Task: estimate the r2SCAN+rVV10 result for HexSH adsorbed on amorphous HfO2 with 6.7 OH per nm² (molecular adsorption, coverage 0.84 nm⁻²) (remark: not checked against measurements; one small patch, and a learned potential made the glass).
Answer: E<sub>ad</sub> (negative values indicate attraction to the surface) -1.24 eV

Q: What does r2SCAN+rVV10//rev-vdW-DF2 give for N<sub>2</sub>H<sub>4</sub> adsorbed on Mo(110) with a precoverage of 7.1 NH nm⁻² (supercell area of 1.12 nm²) (remark: the same calculation in rev-vdW-DF2 missed its lab check on clean surfaces; the layer has a lower arrangement that the search missed; the search may have missed a lower arrangement of the layer)?
A: The adsorption energy, with more negative values meaning stronger binding is -1.06 eV and the ΔΔE_ads vs. clean surface (positive = weaker binding) is 0.81 eV.

Task: estimate the RPBE//rev-vdW-DF2 result for Al(CH3)2Cl adsorbed on Ru(0001) (remark: the same calculation in rev-vdW-DF2 missed its lab check; some starts fell apart, so it may be short-lived).
Answer: adsorption energy, with more negative values meaning stronger binding -0.44 eV and ΔE<sub>form</sub> (ref. Al(s), CH<sub>4</sub>(g), HCl(g), H<sub>2</sub>(g)) -0.19 eV

Q: What does HSE06-D3//r2SCAN+rVV10 give for TiCl<sub>4</sub> adsorbed on the clean α-Al<sub>2</sub>O<sub>3</sub>(1-102) surface (molecular adsorption, coverage 0.82 nm⁻²) (remark: not checked against measurements)?
A: The E<sub>ad</sub> (negative values indicate attraction to the surface) is -3.34 eV.

Q: What does RPBE-D3//r2SCAN+rVV10 give for MgCp2 adsorbed on bare monoclinic ZrO2(-111) (molecular adsorption, coverage 0.75 nm⁻²) (remark: not checked against measurements; partly dissociated, with a bond stretched by over 18%)?
A: The E<sub>ad</sub> (negative values indicate attraction to the surface) is -1.80 eV.

Task: estimate the r2SCAN+rVV10 result for hexafluorobutadiene adsorbed on bare rutile TiO2(110) (molecular adsorption, coverage 0.87 nm⁻²) (remark: not checked against measurements; the gap nearly closes, so it's sensitive to the cell and method; depends on the slab's thickness).
Answer: E<sub>ad</sub> (negative values indicate attraction to the surface) -1.59 eV

Task: estimate the RPBE//rev-vdW-DF2 result for AlCl3 adsorbed on Al-terminated RuAl(100) (remark: the same calculation in rev-vdW-DF2 missed its lab check).
Answer: adsorption energy, with more negative values meaning stronger binding -1.67 eV and E<sub>form</sub> (ref. Al(s), HCl(g), H<sub>2</sub>(g)) -4.56 eV

Task: estimate the ωB97M-V//r2SCAN+rVV10 result for an atomic F adsorbate on dimer-reconstructed Si(100)-(2×1) carrying one H per dimer atom (0.85 adsorbates per nm²) (remark: not checked against measurements; a bond of the surface opens).
Answer: E<sub>ad</sub> (negative values indicate attraction to the surface) -3.64 eV and adsorption energy per half F<sub>2</sub> molecule consumed, free F<sub>2</sub> as reference -2.82 eV

Q: What does rev-vdW-DF2 give for SiF<sub>2</sub>(ads) on Mo<sub>3</sub>Si(110) with Si termination (remark: this method missed its lab check)?
A: The adsorption energy, with more negative values meaning stronger binding is -1.95 eV and the formation energy E<sub>f</sub> with respect to gaseous HF, SiH<sub>4</sub> and H<sub>2</sub> is -3.04 eV.

Q: What does CCSD(T)-corrected RPA+rSE//r2SCAN+rVV10 give for AlMe3 adsorbed on amorphous SiO2 with 2.1 OSiMe3 and 2.1 OH per nm² (molecular adsorption, coverage 0.69 nm⁻²) (remark: not checked against measurements; distant slab atoms move, so it may depend on the cell's size; one small patch, and a learned potential made the glass; counts from the monomer, though the vapour can be largely dimers; the surface is metastable, as it has a lower form)?
A: The E<sub>ad</sub> (negative values indicate attraction to the surface) is -1.08 eV.

Task: estimate the RPBE//rev-vdW-DF2 result for SiHCl3 adsorbed on Ir(111) (remark: the same calculation in rev-vdW-DF2 missed its lab check; some starts fell apart, so it may be short-lived).
Answer: adsorption energy, with more negative values meaning stronger binding 0.41 eV and formation energy E<sub>f</sub> with respect to gaseous HCl, SiH<sub>4</sub> and H<sub>2</sub> -1.74 eV

Task: estimate the rev-vdW-DF2//r2SCAN+rVV10 result for HCl adsorbed on Ge(111), with one Cl on each top Ge atom (coverage 0.80 per nm², intact) (remark: not checked against measurements).
Answer: E<sub>ad</sub> (negative values indicate attraction to the surface) -0.14 eV

Task: estimate the rev-vdW-DF2//r2SCAN+rVV10 result for acetylacetone (enol) adsorbed on hydroxylated rutile SnO2(110), with 4.7 terminal OH and 4.7 bridging OH per nm² (molecular adsorption, coverage 0.78 nm⁻²) (remark: not checked against measurements; depends on the slab's thickness).
Answer: E<sub>ad</sub> (negative values indicate attraction to the surface) -0.68 eV

Q: What does r2SCAN+rVV10 give for AlCl3 on clean NiAl(110) (molecularly adsorbed at 1.08 per nm²) (remark: this method missed its lab check; counts from the monomer, though the vapour can be largely dimers)?
A: The E<sub>ad</sub> (negative values indicate attraction to the surface) is -1.82 eV.

Task: estimate the RPA@PBEsol//r2SCAN+rVV10 result for H<sub>2</sub>S adsorbed at the hydroxylated (111) facet of bixbyite-structured In<sub>2</sub>O<sub>3</sub> bearing 3.4 bridging OH groups per nm² (molecular adsorption, coverage 0.56 nm⁻²) (remark: not checked against measurements; at best metastable, as a reacted form is lower in r2SCAN+rVV10).
Answer: E<sub>ad</sub> (negative values indicate attraction to the surface) -0.40 eV

Task: estimate the ωB97M-V//r2SCAN+rVV10 result for GaMe3 adsorbed on hydroxylated β-Ga2O3(010), with 5.8 terminal OH and 5.8 bridging OH per nm² (molecular adsorption, coverage 0.73 nm⁻²) (remark: not checked against measurements).
Answer: E<sub>ad</sub> (negative values indicate attraction to the surface) -1.08 eV